formula, case, theory, remark, transition-state energy (relative to the separated reactants) [eV], activation barrier (from the adsorbed state) [eV]
a-SiO2 with an OH site density of 4.1 sites/nm², "reaction O-[C3H9Si]* + Ru(EtCp)2 → O-Ru(EtCp)* + [C3H9Si]EtCp (Ru(EtCp)2 = bis(ethylcyclopentadienyl)ruthenium) at a full inhibitor layer of (dimethylamino)trimethylsilane (bound by SiMe3(NMe2) + H* → SiC3H9* + C2H7N; 2.8 per nm²), cell footprint 1.45 nm²", rev-vdW-DF2//r²SCAN+rVV10, "not checked against measurements; from a constrained structure, not a true saddle; one patch of a glass that a learned potential made; the slab has a lower form", 4.28, 4.84